Calculated properties

ZrIr2Ga (P4/mmm)
functional: PBEsol
density of states within about 0.2 eV of the Fermi energy: 0.343 states/eV per atom
GH: 79.95 GPa
Hill-averaged Young's modulus: 214.8 GPa
C11: 306.1 GPa
C12: 189.6 GPa
C13: 176.9 GPa

CaMgBiI (R-3m)
functional: mBEEF
remark: doubtful: it includes the strain energy of another functional's geometry
E_form: -1.08 eV per atom

YZrZn4 (F-43m)
functional: PET-MAD-S 1.6 (machine-learned potential)
volume: 17.4 A^3/atom

CaLaRhCu (Amm2)
functional: MACE-MPA-0 (machine-learned potential)
lowest zone-centre optic mode frequency (negative when imaginary): 62.25 cm^-1